Computed values

Mg substituting for Cu at the Σ5 (310)[001] symmetric tilt grain boundary in fcc Cu (one Mg atom per 0.20 nm² of boundary, pulled along its normal at 0 K with the lateral lattice held, 40-site bicrystal 3.6 Å across at its narrowest with boundaries 12 Å apart, strain counted from the clean bicrystal's length, tension positive) was studied in DFT (PBEsol), where its normal stress σ at a strain of 0% equals -2.3 GPa, its normal stress σ at a strain of 3% equals 3.2 GPa, its normal stress σ at a strain of 6% equals 7.5 GPa, its normal stress σ at a strain of 9% equals 11.3 GPa, its normal stress σ at a strain of 12% equals 14.1 GPa and its normal stress σ at a strain of 15% equals 15.7 GPa.